First-principles data

According to LDA, P_Ge (next to 4 Si) in SnSiGe2 in P3m1, #156 (1/16 substitution) (remark: doubtful: the moment doesn't fit the electron count, so bands are partly filled on this k-mesh) has a net magnetic moment of the simulation cell (spin only) of 0.756 Bohr magnetons and a largest local magnetic moment (spin contribution) of 0.132 Bohr magnetons.